Simulation summary

## rock salt ThS
r2SCAN results
width of the hyperbolic range of photon energy: 0.00 eV
chroma C*: 31
lightness L*: 88.4
redness a*: -6
yellowness b*: 30
least plasma energy over polarisations: 5.83 eV

## zinc blende HgSe
r²SCAN+rVV10 results
width of the hyperbolic range of photon energy: 0.00 eV
chroma C*: 6
lightness L*: 65
redness a*: -5
yellowness b*: 3
share of sunlight that a flat surface absorbs: 69 %

## tetragonal intermetallic MgPd₆Tl (I4mm)
r2SCAN results
width of the hyperbolic range of photon energy: 0.00 eV
chroma C*: 4
lightness L*: 83
redness a*: -1
yellowness b*: 3
least plasma energy over polarisations: 3.17 eV

## tetragonal Y₄Ga₂O (yttrium gallium oxide) (I4/mmm)
r2SCAN results
width of the hyperbolic range of photon energy: 0.00 eV
chroma C*: 5
lightness L*: 74
redness a*: 2
yellowness b*: 5
least plasma energy over polarisations: 1.46 eV

## rhombohedral Zr₆RuO (zirconium ruthenium oxide) (R-3)
r2SCAN results
width of the hyperbolic range of photon energy: 0.00 eV
chroma C*: 2
lightness L*: 80
redness a*: 0.00
yellowness b*: 2
least plasma energy over polarisations: 2.70 eV

## Ca2Al3Sn (Cm)
r2SCAN results
width of the hyperbolic range of photon energy: 0.00 eV
chroma C*: 5
lightness L*: 79
redness a*: -1
yellowness b*: -5
least plasma energy over polarisations: 3.46 eV

## Hf5ZnSb3 (P63/mcm)
r²SCAN+rVV10 results
width of the hyperbolic range of photon energy: 0.00 eV
chroma C*: 5
lightness L*: 78
redness a*: 1
yellowness b*: 5
least plasma energy over polarisations: 2.68 eV

## monoclinic intermetallic Pt₅Ag₇ (Pm)
r2SCAN results
width of the hyperbolic range of photon energy: 0.00 eV
chroma C*: 5
lightness L*: 82
redness a*: 2
yellowness b*: 4
least plasma energy over polarisations: 4.20 eV

## orthorhombic intermetallic La₂Cu₂Sn (Cmmm)
r2SCAN results
width of the hyperbolic range of photon energy: 0.00 eV
chroma C*: 2
lightness L*: 76
redness a*: 0.00
yellowness b*: -2
least plasma energy over polarisations: 2.94 eV

## trigonal La₃Te₂S (P-3m1)
r²SCAN+rVV10 results
width of the hyperbolic range of photon energy: 0.00 eV
chroma C*: 14
lightness L*: 51
redness a*: 12
yellowness b*: 8
least plasma energy over polarisations: 3.61 eV

## Ti₂GaC MAX phase
r2SCAN results
width of the hyperbolic range of photon energy: 0.00 eV
chroma C*: 3
lightness L*: 76
redness a*: -1
yellowness b*: 3
least plasma energy over polarisations: 1.95 eV

## trigonal V₆C₅
r2SCAN results
width of the hyperbolic range of photon energy: 0.00 eV
chroma C*: 7
lightness L*: 78
redness a*: 0.00
yellowness b*: 7
least plasma energy over polarisations: 1.76 eV

## hexagonal Ti₃SiC₂ (P6₃/mmc)
r2SCAN results
width of the hyperbolic range of photon energy: 0.00 eV
chroma C*: 2
lightness L*: 77
redness a*: 0.00
yellowness b*: 2
least plasma energy over polarisations: 4.02 eV

## tetragonal intermetallic FeCo₅Ga₄ (P4/mmm)
r2SCAN results
width of the hyperbolic range of photon energy: 0.00 eV
chroma C*: 2
lightness L*: 77.3
redness a*: -2
yellowness b*: 1
least plasma energy over polarisations: 2.29 eV

## Zr5BN4 (I4/m)
r2SCAN results
width of the hyperbolic range of photon energy: 0.00 eV
chroma C*: 11
lightness L*: 64
redness a*: 9
yellowness b*: 7
least plasma energy over polarisations: 5.28 eV

## orthorhombic Ti₃AlO (titanium aluminum oxide) (Cmcm)
r2SCAN results
width of the hyperbolic range of photon energy: 0.00 eV
chroma C*: 3
lightness L*: 77.7
redness a*: -1
yellowness b*: 2
least plasma energy over polarisations: 2.12 eV

## rhombohedral NbVC₂ (niobium vanadium carbide) (R-3m)
r2SCAN results
width of the hyperbolic range of photon energy: 0.00 eV
chroma C*: 1
lightness L*: 73.7
redness a*: -1
yellowness b*: -1
ratio of the second-greatest to the greatest of the three principal plasma energies: 1

## tetragonal intermetallic RaZnBi₂ (I4/mmm)
r²SCAN+rVV10 results
width of the hyperbolic range of photon energy: 1.00 eV
chroma C*: 12
lightness L*: 70
redness a*: -2
yellowness b*: -11
least plasma energy over polarisations: 0.52 eV

## cubic intermetallic Cu₇Al (Fm-3m)
r2SCAN results
width of the hyperbolic range of photon energy: 0.00 eV
chroma C*: 11
lightness L*: 85
redness a*: 2
yellowness b*: 11
least plasma energy over polarisations: 7.91 eV

## Sr3Ni4Zn4 (Immm)
r2SCAN results
width of the hyperbolic range of photon energy: 0.00 eV
chroma C*: 2
lightness L*: 82
redness a*: 0.00
yellowness b*: -2
least plasma energy over polarisations: 2.81 eV

## tetragonal intermetallic CoGa₄Al (I4/mcm)
r2SCAN results
width of the hyperbolic range of photon energy: 0.00 eV
chroma C*: 1
lightness L*: 83
redness a*: -1
yellowness b*: 1
least plasma energy over polarisations: 2.75 eV

## orthorhombic Ta₈B₁₁ (tantalum boride) (Imm2)
r2SCAN results
width of the hyperbolic range of photon energy: 0.00 eV
chroma C*: 2
lightness L*: 77
redness a*: 0.00
yellowness b*: 2
ratio of the second-greatest to the greatest of the three principal plasma energies: 0.90

## tetragonal W₅Si₃
r2SCAN results
width of the hyperbolic range of photon energy: 0.00 eV
chroma C*: 5
lightness L*: 77
redness a*: 4
yellowness b*: 2
least plasma energy over polarisations: 3.51 eV

## tetragonal intermetallic Ti₅InAl₄ (P4/mmm)
r2SCAN results
width of the hyperbolic range of photon energy: 0.00 eV
chroma C*: 2
lightness L*: 76.1
redness a*: -1
yellowness b*: 2
least plasma energy over polarisations: 2.41 eV

## monoclinic NbB₃ (niobium boride) (C2/c)
r2SCAN results
width of the hyperbolic range of photon energy: 0.00 eV
chroma C*: 7
lightness L*: 79
redness a*: 0.00
yellowness b*: 7
least plasma energy over polarisations: 4.16 eV

## alpha-Co₂Si
r²SCAN+rVV10 results
width of the hyperbolic range of photon energy: 0.00 eV
chroma C*: 5
lightness L*: 79
redness a*: 0.00
yellowness b*: 5
least plasma energy over polarisations: 2.71 eV

## Y4Co4Ga (C2/m)
r2SCAN results
width of the hyperbolic range of photon energy: 0.00 eV
chroma C*: 1
lightness L*: 78
redness a*: 0.00
yellowness b*: 1
least plasma energy over polarisations: 2.29 eV

## SmPdAl (Pnma)
r2SCAN results
width of the hyperbolic range of photon energy: 0.00 eV
chroma C*: 5
lightness L*: 79
redness a*: -1
yellowness b*: 5
least plasma energy over polarisations: 2.66 eV

## Ga4Bi3As (P-43m)
r²SCAN+rVV10 results
width of the hyperbolic range of photon energy: 0.00 eV
chroma C*: 1
lightness L*: 70
redness a*: 0.00
yellowness b*: -1
share of sunlight that a flat surface absorbs: 56 %

## orthorhombic Np₂Ni₃Si₅ (neptunium nickel silicide) (Ibam)
r2SCAN results
width of the hyperbolic range of photon energy: 0.00 eV
chroma C*: 2
lightness L*: 75
redness a*: 1
yellowness b*: 2
least plasma energy over polarisations: 1.41 eV

## Dy2Ru3Ga9 (Cmcm)
r2SCAN results
width of the hyperbolic range of photon energy: 0.00 eV
chroma C*: 2
lightness L*: 72
redness a*: -1
yellowness b*: -2.1
least plasma energy over polarisations: 2.08 eV

## tetragonal intermetallic Ti₂NbPd (P4/mmm)
r²SCAN+rVV10 results
width of the hyperbolic range of photon energy: 0.00 eV
chroma C*: 10
lightness L*: 82.6
redness a*: -1
yellowness b*: 10
least plasma energy over polarisations: 4.01 eV